According to GGA-PBEsol, La4NiPd3Zn2 [Cm] has a ρ_calc of 8.239 g cm⁻³, an average nearest-neighbor distance of 2.753 Å, a lattice parameter a of 7.191 Å, a b of 8.526 Å, a c-axis length of 7.170 Å and a cell angle beta (conventional cell) of 102.6 deg.

According to r²SCAN, a neutral N_i center in In2Ga2AlN5 [Cm] (30-site supercell) has a largest atomic shift in the host crystal of 0.714 Å.

According to r²SCAN, SrCa4Au2 [P21/m] has a ΔE_f of -0.51 eV per atom.

At the HLE16 level, a Zr_Cu center in chalcopyrite copper gallium ditelluride (1-in-8 replacement) (remark: doubtful: the moment doesn't fit the electron count, so bands are partly filled on this k-mesh) shows a calculated E_gap (HOMO-LUMO) of 0.000 eV.

According to r²SCAN, Ir3Pd5 [Cmmm] has a N(E) within ~0.4 eV of E_F of 1.276 states/eV per atom.

According to r²SCAN+D3(BJ)-ATM, Cl substituting for S in Cs2CdS2 [Ibam] (1 in 12) has a total magnetization of the cell of 1 μB and a max. atomic spin moment m_s of 0.179 μB.

At the HSE level, a H_F center (2-fold site) in RbKAlF5 [Pmmm] (1-in-20 replacement) shows a lattice parameter a of 3.700 Å, a b of 5.978 Å, a c-axis length of 6.311 Å, an average of the 2 shortest interatomic distances from the doping site of 1.782 Å and a relative change in mean atomic volume of -0.559 %.

According to rVV10, a BaIrCu(100) slab [C2/m] (10.6 Å thick) (remark: doubtful: it includes the strain energy of another functional's geometry) has a surface energy of 0.72 J/m².